NiFeO(PO$_{4}$) (space group Pnma); r2SCAN+U; shear modulus: 62.5 GPa; Young's modulus: 165 GPa; Poisson ratio: 0.32; density: 4.33 g/cm³; hydrostatic bulk modulus: 151 GPa; universal anisotropy index: 0.71
ZnGa$_{4}$Al$_{15}$ (space group P4/mmm); DFT (r2SCAN); shear modulus: 28.2 GPa; Young's modulus: 76.2 GPa; Poisson ratio: 0.35; density: 3.88 g/cm³; hydrostatic bulk modulus: 83.7 GPa; universal anisotropy index: 0.03